Simulation summary

face-centered cubic palladium by DFT (PBEsol) -> elastic constant C44 77.14 GPa [observed: C44 = 71.2 GPa (0 K, adiabatic)]
PbCl2, sheet by r2SCAN meta-GGA -> computed smallest direct gap 4.097 eV
lithium tetraiodogallate, nanosheet by MS2 -> ionization potential 6.1 eV
WSiC2 (Cm), +1% uniaxial strain along [100] by DFT (PBEsol) -> computed band gap 0.0 eV
GeBi2Te4, sheet by r2SCAN meta-GGA -> computed band gap 0.6 eV
tetragonal FeLa2O6Ti (#123) by SevenNet-0 (machine-learned potential) -> volume 13 Å³ per atom
rhombohedral Al2B2O7Sr (#155), in the BaAl2B2O7 lattice by DFT-LDA -> mean electron effective mass 0.53 electron masses
SnSSe, sheet, -2.4% uniaxial strain along a shortest lattice vector by PBEsol+SOC (remark: doubtful) -> ionization potential 6.1 eV